## Si (Fd-3m, #227), pure shear stress on the (110) plane in the [1-10] direction
r²SCAN results
strain energy (at 42% shear strain): 427.2 meV/atom

## Cu (Fm-3m, #225), uniaxial strain ⊥ (110), zero transverse strain
r²SCAN results
remark: past the first instability in r2SCAN
strain energy (at 33% tensile strain): 400.1 meV/atom
strain energy (at 36% tensile strain): 447.7 meV/atom
strain energy (at 39% tensile strain): 495.6 meV/atom
strain energy (at 42% tensile strain): 543.3 meV/atom
strain energy (at 45% tensile strain): 591.2 meV/atom
strain energy (at 48% tensile strain): 639.0 meV/atom